{"compound": "Cd3PtAu2", "space_group": "P4/mmm, No. 123", "method": "OFR2", "enthalpy of formation [eV atom⁻¹]": -0.23}
{"compound": "V2CSb", "space_group": "P6_3/mmc, No. 194", "method": "SCAN", "remark": "doubtful: it includes the strain energy of another functional's geometry", "enthalpy of formation [eV atom⁻¹]": -0.35}
{"compound": "MnRh2Ga4", "space_group": "P4/mmm, No. 123", "method": "SevenNet-l3i5 (machine-learned potential)", "enthalpy of formation [eV atom⁻¹]": -0.47}
{"compound": "SmRuGe", "space_group": "P4/nmm", "method": "PBEsol", "enthalpy of formation [eV atom⁻¹]": -0.61}
{"compound": "Au3VTe4", "space_group": "P-42m, No. 111", "method": "optB88-vdW", "remark": "doubtful: it includes the strain energy of another functional's geometry", "enthalpy of formation [eV atom⁻¹]": -0.01}
{"compound": "CaPd5", "space_group": "F-43m", "method": "mBEEF", "remark": "doubtful: it includes the strain energy of another functional's geometry", "enthalpy of formation [eV atom⁻¹]": -0.36}
{"compound": "Mg2CuAs2O8", "space_group": "P-1", "method": "WC", "remark": "doubtful: it includes the strain energy of another functional's geometry", "enthalpy of formation [eV atom⁻¹]": -1.65}
{"compound": "Zn3GaFeO6", "space_group": "R3m, No. 160", "method": "PBEsol", "enthalpy of formation [eV atom⁻¹]": -1.49}